Simulation summary

Task: estimate the DFT (r2SCAN) result for ScTiNi<sub>2</sub>H<sub>6</sub> in Amm2, no. 38.
Answer: resistivity times mean free path along worst axis 22.5 ×10⁻¹⁶ Ω m²

Task: estimate the DFT (r2SCAN) result for FeNi<sub>5</sub>Zn<sub>2</sub> in I4/mmm, no. 139.
Answer: resistivity times mean free path along worst axis 33.2 ×10⁻¹⁶ Ω m²

Q: What does DFT (r2SCAN) give for Ag<sub>6</sub>SeF<sub>5</sub> in C2/m, no. 12?
A: The resistivity times mean free path along worst axis is 110 ×10⁻¹⁶ Ω m².

Q: What does DFT (r2SCAN) give for FeNiP in P4/nmm, no. 129?
A: The resistivity times mean free path along worst axis is 31.8 ×10⁻¹⁶ Ω m² and the spin polarisation of current is 18 %.

Task: estimate the r²SCAN+rVV10 result for Bi<sub>2</sub>Cu<sub>2</sub>InO<sub>4</sub>Te<sub>2</sub> in I4/mmm, no. 139.
Answer: resistivity times mean free path along worst axis 720 ×10⁻¹⁶ Ω m²

Task: estimate the DFT (r2SCAN) result for ThAg<sub>2</sub> in P6/mmm, no. 191.
Answer: resistivity times mean free path along worst axis 18.0 ×10⁻¹⁶ Ω m²

Q: What does DFT (r2SCAN) give for PtAu<sub>2</sub>Ga<sub>2</sub>Sn<sub>2</sub> in C2/m, no. 12?
A: The resistivity times mean free path along worst axis is 18.9 ×10⁻¹⁶ Ω m².

Task: estimate the DFT (r2SCAN) result for Ca<sub>2</sub>Pd<sub>4</sub>GaSi<sub>3</sub> in P-4m2, no. 115.
Answer: resistivity times mean free path along worst axis 19.9 ×10⁻¹⁶ Ω m²